| Formula | Space group | System | Functional | Result |
|---|---|---|---|---|
| Sn6STe5 | P-3m1 | -1.5% (10-10) biaxial strain | r²SCAN+SOC | volume 30.3 Å³/atom |
| KNa2SbS2Se2 | Fmm2 | - | DFT (PBEsol) | hole mass (harmonic mean over directions) 1.084 m_e; shear modulus (Hill average) 11.29 GPa; Young's modulus (Hill average) 27.93 GPa; highest zone-centre vibration of the computed cell 368.0 cm⁻¹; Poisson's ratio (Hill average) 0.237; longitudinal speed of sound in a polycrystal 3.108 km/s |